crystal & symmetry & case & theory & absorption coefficient at 200 nm on HSE06's bands [per μm] & electronic permittivity by independent particles on HSE06's bands & Abbe number on HSE06's bands \\
\hline
Ruddlesden-Popper Ba2ZrO4 & I4/mmm, tetragonal & wavelength: 200 & HSE06 with independent particles & 24.37 & 3.80 & 38.0 \\